Calculated properties

Compound & Space group & Functional & Maximum local magnetic moment [Bohr magnetons] & Saturation magnetisation μ_0M_s [T] & Magnitude of the spin polarization at the Fermi level [%] & Energetic preference for ferromagnetism over the lowest-lying alternative ordering [meV per magnetic atom] \\
\hline
UMn2P2 & Pnma & PBE & 1.71 & 0.00 & 0.0 & -31 \\
Y$_3$CI$_3$ & C2/m & r²SCAN & 0.13 & 0.05 & 0.0 & 16 \\